Task: estimate the BEEF-vdW result for La$_2$Mn$_3$ZnSi$_4$ (lanthanum manganese zinc silicide) in P-4m2, #115 (remark: doubtful: it includes the strain energy of another functional's geometry).
Answer: energy of formation -0.51 eV per atom

Task: estimate the LAK result for Ti$_2$Pd$_3$NiGe$_3$ (titanium palladium nickel germanide) in Amm2, #38 (remark: doubtful: it includes the strain energy of another functional's geometry).
Answer: energy of formation -0.37 eV per atom

Task: estimate the GGA-PBEsol result for the Nb-W-Ru-Co compound NbWRuCo$_5$ in Pmm2, #25.
Answer: energy of formation -0.14 eV per atom

Q: What does AM05 give for InAl5N5Sb in Cm (remark: doubtful: it includes the strain energy of another functional's geometry)?
A: The energy of formation is -0.71 eV per atom.